compound; space group; system; theory; remark; result
ordered Mg0.5Zn0.5O; Pmc2_1, No. 26; B substituting for Zn, ordered alloy, chemical potentials referenced to the elemental phases; r²SCAN with HSE06 band edges; not checked against measurements; "defect formation energy E^f for a mid-gap Fermi level -1.63 eV; energetically most favorable charge state, Fermi level halfway between VBM and CBM 1 e"
hafnon (hafnium(IV) silicate); -; point defect Pd_i, chemical potentials referenced to the elemental phases; r²SCAN with HSE06 band edges; "a lower state may be missing; not checked against measurements"; "defect formation energy E^f for a mid-gap Fermi level 5.58 eV; energetically most favorable charge state, Fermi level halfway between VBM and CBM 0.00 e"
zinc-blende aluminum monophosphide; -; point defect Cu_Al, chemical potentials referenced to the elemental phases; r²SCAN with HSE06 band edges + a polaron self-interaction correction; not checked against measurements; "defect formation energy E^f for a mid-gap Fermi level 2.78 eV; energetically most favorable charge state, Fermi level halfway between VBM and CBM -1 e"
rhombohedral dibismuth triselenide; -; point defect K_i, chemical potentials referenced to the elemental phases; rev-vdW-DF2 with HSE06 band edges; "a lower state may be missing; not converged with the cell's size; not checked against measurements"; "defect formation energy E^f for a mid-gap Fermi level -0.94 eV; energetically most favorable charge state, Fermi level halfway between VBM and CBM 1 e"
rhombohedral lithium metaniobate; R3c, #161; point defect Bi_Li, chemical potentials referenced to the elemental phases; rev-vdW-DF2 with HSE06 band edges; not checked against measurements; "defect formation energy E^f for a mid-gap Fermi level 2.30 eV; energetically most favorable charge state, Fermi level halfway between VBM and CBM 2 e"
rhombohedral Bi2Te3; R-3m; La on Bi's site, with the pure elements as reservoirs; r²SCAN+rVV10 with HSE06 band edges; not checked against measurements; "defect formation energy E^f for a mid-gap Fermi level -3.46 eV; energetically most favorable charge state, Fermi level halfway between VBM and CBM 0.00 e"
ZrSiO4; I41/amd; Be on Zr's site, with the pure elements as reservoirs; rev-vdW-DF2 with HSE06 band edges; not checked against measurements; "defect formation energy E^f for a mid-gap Fermi level 6.69 eV; energetically most favorable charge state, Fermi level halfway between VBM and CBM -2 e"
cubic MgZn3Se4; P-43m, #215; point defect Ni_Mg, ordered structure, atoms exchanged with the bulk elements; rev-vdW-DF2 with HSE06 band edges; not checked against measurements; "defect formation energy E^f for a mid-gap Fermi level 2.90 eV; energetically most favorable charge state, Fermi level halfway between VBM and CBM 0.00 e"
In3AlAs4; P-43m; Au on Al's site, an ordered alloy, with the pure elements as reservoirs; rev-vdW-DF2 with HSE06 band edges; "a lower state may be missing; not checked against measurements"; "defect formation energy E^f for a mid-gap Fermi level 2.46 eV; energetically most favorable charge state, Fermi level halfway between VBM and CBM 0.00 e"
HfZrO4 (hafnium zirconate); Cmmm, #65; point defect Sr_Hf, chemical potentials referenced to the elemental phases; r²SCAN with HSE06 band edges; not checked against measurements; "defect formation energy E^f for a mid-gap Fermi level 4.41 eV; energetically most favorable charge state, Fermi level halfway between VBM and CBM -2 e"
zinc-blende cadmium(II) telluride; -; point defect Co_Cd, chemical potentials referenced to the elemental phases; r²SCAN+rVV10 with HSE06 band edges; not checked against measurements; "defect formation energy E^f for a mid-gap Fermi level 1.23 eV; energetically most favorable charge state, Fermi level halfway between VBM and CBM 0.00 e"
sphalerite zinc monoselenide; -; point defect Bi_Zn, chemical potentials referenced to the elemental phases; rev-vdW-DF2 with HSE06 band edges; "not converged with the cell's size; not checked against measurements"; "defect formation energy E^f for a mid-gap Fermi level 2.09 eV; energetically most favorable charge state, Fermi level halfway between VBM and CBM 1 e"
tetragonal PbTiO3; P4mm; Br on O's site, on the 1b site with 1 Ti neighbours at a mean 1.76 Å, with the pure elements as reservoirs; HSE06; not checked against measurements; "defect formation energy E^f for a mid-gap Fermi level 2.94 eV; energetically most favorable charge state, Fermi level halfway between VBM and CBM 1 e; defect formation energy at the valence band maximum (q = +1) 1.39 eV; defect formation energy at the valence band maximum (q = 0) 3.79 eV"
monoclinic BiSbTe3; P2/m, #10; point defect Al_Sb, ordered structure, atoms exchanged with the bulk elements; HSE06; "an unsure finite-size correction; not checked against measurements"; "defect formation energy E^f for a mid-gap Fermi level -0.70 eV; energetically most favorable charge state, Fermi level halfway between VBM and CBM 0.00 e; defect formation energy at the valence band maximum (q = 0) -0.70 eV"
cubic MgZn7Se8; F-43m, #216; point defect Sc_Mg, ordered structure, atoms exchanged with the bulk elements; HSE06; "a hybrid suits this metal reservoir poorly; not checked against measurements"; "defect formation energy E^f for a mid-gap Fermi level -0.79 eV; energetically most favorable charge state, Fermi level halfway between VBM and CBM 1 e; defect formation energy at the valence band maximum (q = +1) -2.03 eV"
monoclinic As2Se3 (diarsenic triselenide); C2/m, #12; point defect Pb_As, 4i Wyckoff site, 3 Se neighbours, mean distance 2.47 Å, chemical potentials set to the elemental phases; HSE06; not checked against measurements; "defect formation energy E^f for a mid-gap Fermi level -0.77 eV; energetically most favorable charge state, Fermi level halfway between VBM and CBM -1 e; defect formation energy at the valence band maximum (q = -1) -0.25 eV"
zinc-blende ZnS; -; point defect Mo_i, chemical potentials referenced to the elemental phases; HSE06; "a lower state may be missing; a hybrid suits this metal reservoir poorly; not checked against measurements"; "defect formation energy E^f for a mid-gap Fermi level 4.26 eV; energetically most favorable charge state, Fermi level halfway between VBM and CBM 2 e; defect formation energy at the valence band maximum (q = +3) 0.08 eV; defect formation energy at the valence band maximum (q = +2) 0.88 eV; defect formation energy at the valence band maximum (q = +1) 2.57 eV; defect formation energy at the valence band maximum (q = 0) 5.17 eV"
MgZnSe2; P-4m2; Na on Mg's site, an ordered alloy, with the pure elements as reservoirs; r²SCAN+rVV10 with HSE06 band edges; not checked against measurements; "defect formation energy E^f for a mid-gap Fermi level 1.54 eV; energetically most favorable charge state, Fermi level halfway between VBM and CBM -1 e"
triclinic Ge4SeS3; P-1, #2; point defect Ba_Ge, ordered alloy, Wyckoff position 2i, CN = 3 (S), d_avg = 2.44 Å, Δμ = 0 relative to the pure elements; r²SCAN+rVV10 with HSE06 band edges; not checked against measurements; "defect formation energy E^f for a mid-gap Fermi level -3.97 eV; energetically most favorable charge state, Fermi level halfway between VBM and CBM 0.00 e"
YAG (yttrium aluminium garnet); -; point defect Be_Y, chemical potentials referenced to the elemental phases; rev-vdW-DF2 with HSE06 band edges; not checked against measurements; "defect formation energy E^f for a mid-gap Fermi level 5.68 eV; energetically most favorable charge state, Fermi level halfway between VBM and CBM -1 e"
Bi3SbTe6; R-3m; interstitial P, an ordered alloy, in the growth that favours it most, with chemical potentials relative to the elements of 0 eV for P; r²SCAN+rVV10 with HSE06 band edges; "a lower state may be missing; not checked against measurements"; defect formation energy E^f for a mid-gap Fermi level 2.08 eV
zinc-blende cadmium monosulfide; F-43m, #216; point defect Re_Cd, chemical potentials referenced to the elemental phases; r²SCAN with HSE06 band edges; not checked against measurements; "defect formation energy E^f for a mid-gap Fermi level 3.19 eV; energetically most favorable charge state, Fermi level halfway between VBM and CBM 1 e"